| formula | symmetry | system | method | remark | result |
|---|---|---|---|---|---|
| β-Si₃N₄ | P6₃/m | pair made of Hf replacing Si and Ge replacing Si, charge -1, spin 1/2, about C1 symmetry, nucleus: Si with 4 N at 1.72 to 1.74 Å, 4.61 Å from the atom with the most spin | HSE06 hybrid DFT | this charge is never the stable one | spin density integrated over the atom's Voronoi cell 0.020 electrons; PAW-sphere s spin population of the atom 0.007 electrons; PAW-sphere p spin population of the atom 0.010 electrons; d contribution to the site's PAW-sphere spin magnetisation 0.002 electrons |
| amorphous SiO2 with 4.1 Si-CH3 per nm² | - | surface Si atom (bonded to 2 O and C, and to N of the adsorbate; 1.5 Å below the adsorbate-free surface's top heavy atom) beside adsorbed atomic N, coverage 0.69 per nm² | r2SCAN+rVV10 | one small patch, and a learned potential made the glass; at best metastable, as a reacted form is lower; a bond of the surface opens | shortest Si–O bond 1.60 angstrom; longest Si–O bond length 1.66 angstrom; Si-C bond distance 1.83 angstrom; Si–N(ads) bond length 1.80 angstrom |
| gaseous C2F | - | name: fluoroethynyl radical | G0W0@ωB97X-D3(BJ)//ωB97X-D3(BJ) | not checked against measurements | E_B of occupied level 7 (numbered from the HOMO, degenerate levels grouped) 19.9 eV; E_B of occupied level 8 (numbered from the HOMO, degenerate levels grouped) 22.6 eV; E_B of occupied level 9 (numbered from the HOMO, degenerate levels grouped) 25.1 eV; E_B of occupied level 10 (numbered from the HOMO, degenerate levels grouped) 25.9 eV |
| bare tetragonal SrTiO3(001), SrO-ended | - | ordered monolayer of the alcohol C12H26O (R-OH → RO* + H*, R = dodecyl, H* on a surface anion) | r2SCAN+rVV10 on rev-vdW-DF2 geometries | this kind of calculation missed its lab check | preferred areal density based on per-molecule energy (3.3 versus 4.95) 3.30 molecules/nm² |